HSE06 run on ordered Ga₀.₂₅Al₀.₇₅P (space group P4̄3m, no. 215), tantalum substitutional on gallium, ordered phase of the alloy finished: luminescence band width at 300 K for capture of a hole by the defect with charge 0 = 0.23 eV
HSE06 run on ordered AlSb₀.₇₅As₀.₂₅ (space group P4̄3m, no. 215), boron substitutional on antimony, ordered phase of the alloy (remark: not converged with the cell's size) finished: free-to-bound emission linewidth at 300 K (electron capture in charge state -1) = 0.31 eV
DD-RSH-CAM run on ordered In₀.₂₅Al₀.₇₅As (space group P4̄3m, no. 215), copper substitutional on indium, ordered phase of the alloy (remark: may be too deep; this method missed its lab check on levels) finished: free-to-bound emission linewidth at 300 K (electron capture in charge state -1) = 0.23 eV
HSE06 run on B-Nb2O5 (space group C2/c), interstitial Ni (remark: a lower state may be missing; a charge may not be stable; this method missed its lab check on levels) finished: free-to-bound emission linewidth at 300 K (electron capture in charge state +3) = 0.76 eV